First-principles data

[r²SCAN+rVV10] C14H15FN4O4 (P-1): conduction-band density-of-states effective mass = 7.0 m₀, effective density of states in the conduction band at 300 K = 4.6e+20 per cm³, energy difference between the first and second conduction bands = 0.25 eV, density of states effective mass of holes = 14 m₀, N_v at 300 K = 1.3e+21 per cm³, splitting of the top two valence bands = 0.11 eV
[r²SCAN+rVV10] C14H10N4 (P-1): conduction-band density-of-states effective mass = 1.9 m₀, effective density of states in the conduction band at 300 K = 6.5e+19 per cm³, energy difference between the first and second conduction bands = 0.67 eV, hole effective mass = 2.7 m₀, density of states effective mass of holes = 5.2 m₀, N_v at 300 K = 3e+20 per cm³
[DFT-r2SCAN] Na2BeSnAs2 (P3m1): conduction-band density-of-states effective mass = 0.90 m₀, effective density of states in the conduction band at 300 K = 2.1e+19 per cm³, energy difference between the first and second conduction bands = 1.06 eV, hole effective mass = 0.48 m₀, density of states effective mass of holes = 1.8 m₀, N_v at 300 K = 6.2e+19 per cm³
[r²SCAN+U+rVV10] Fr2MoCl6 (Fm-3m): conduction-band density-of-states effective mass = 5.1 m₀, effective density of states in the conduction band at 300 K = 2.9e+20 per cm³, energy separation to the next conduction band of the same spin = 2.17 eV, separation between the spin-up and spin-down conduction band minima = 1.19 eV, hole effective mass = 4.9 m₀, density of states effective mass of holes = 5.4 m₀